## freestanding Hf0.5Zr0.5O2 membrane with (111) faces and 6 cation layers, derived from the monoclinic P21/c polymorph, alternating Hf/Zr cation planes, unpassivated, 2 La_Hf + 1 V_O per 49 Å² surface cell, dopants in the subsurface (second) cation layer
r2SCAN on r2SCAN+rVV10 geometries results
remark: the same calculation in r2SCAN+rVV10 missed its lab check
segregation energy relative to the film center (negative if favorable): -0.726 eV per La

## a free-standing (111) film of 6 cation layers cut from monoclinic (P21/c) ZrO2, bare, doped with 2 La for Zr and 1 O vacancy per 49 Å² cell, dopants in the outermost cation layer
r2SCAN+rVV10 results
remark: this method missed its lab check
segregation energy relative to the film center (negative if favorable): -1.478 eV per La